Calculated properties

Calculations on an O-vacancy complex with 2 N in place of 2 neighboring O, near the interface between amorphous HfO2 and the amorphous In2O3 beneath it (at a depth of 1.3 Å in amorphous In2O3 from interface 1) with TASK (remark: one site in one model; shallow levels aren't counted; a nearby site is lower; a lower state of another sort isn't counted) yield a stable charge state at the VBM of amorphous In2O3 of 4 e and a q(EF = E_CBM), a-In2O3 of 0.00 e.